First-principles data

* Zr2NbPt9 (P4/mmm), Nb_Pt⁰ (site 2 of 4), 24-atom simulation cell: HSE DOS near EF (about ±0.4 eV) 0.375 states/eV per atom